Calculated properties

According to harmonic transition-state theory on optB88-vdW//rev-vdW-DF2, the reaction Ru(cymene)(chd)* → Ru(cyclo[C(C(CH3)2)CHCHC(CH3)CHCH])(chd)* + H* on Ru(0001) precovered with 10.1 H per nm² (1.59 nm² cell, chd: 1,3-cyclohexadiene, cymene: p-cymene) (remark: the same calculation in rev-vdW-DF2 missed its lab check on clean surfaces' barriers; the search may have missed a lower arrangement of the layer; may be too fast, as any rise to the separated fragments isn't counted) has a log10 of the forward rate coefficient in s⁻¹ at 200 °C of 9.5, a log10 of the forward rate coefficient in s⁻¹ at 300 °C of 10.1 and a log10 of the forward rate coefficient in s⁻¹ at 400 °C of 10.5. At the harmonic transition-state theory on rev-vdW-DF2 level, the step in which adsorbed CH₃C(CH₃)N and adsorbed O react to give adsorbed CH₃C(CH₂)N and adsorbed OH on Mo(321) (remark: this method missed its lab check on barriers) shows a log10 of the forward rate constant in site⁻¹ s⁻¹ at 200 °C and unit coverages of 2.0, a log10 of the forward rate constant in site⁻¹ s⁻¹ at 300 °C and unit coverages of 3.8, a log10 of the forward rate constant in site⁻¹ s⁻¹ at 400 °C and unit coverages of 5.1 and a log10(k_rev/s⁻¹) at 300 °C, per site at unit coverages of 3.9.